First-principles data

Task: estimate the DFT (r2SCAN) result for the (100) surface of orthorhombic Au2CoLa5 (Pbam) (13.5 Å thick film).
Answer: average nearest-neighbor distance 2.883 Å, distance between the top and bottom atomic planes of the slab 11.99 Å and minimum distance between any two atoms 2.632 Å

Q: What does DFT (r2SCAN) give for the (11-20) surface of rhombohedral Zr4C3P (R-3m) (8.4 Å thick film)?
A: The average nearest-neighbor distance is 2.289 Å, the distance between the top and bottom atomic planes of the slab is 7.702 Å and the minimum distance between any two atoms is 2.169 Å.

Q: What does DFT (r2SCAN) give for the (001) surface of tetragonal Ni4SrP2 (P4_2/mnm) (3.5 Å thick film)?
A: The average nearest-neighbor distance is 2.255 Å, the distance between the top and bottom atomic planes of the slab is 3.050 Å and the minimum distance between any two atoms is 2.123 Å.

Q: What does DFT (r2SCAN) give for the (0001) surface of Ti2VMo2 (R-3m) (13.5 Å film)?
A: The average nearest-neighbor distance is 2.594 Å, the distance between the top and bottom atomic planes of the slab is 12.30 Å and the minimum distance between any two atoms is 2.507 Å.